{"formula": "Si2GeSn", "sg": "Pmm2", "xc": "DFT (PBEsol)", "d_max from Ge to its first coordination shell [angstrom]": 2.594}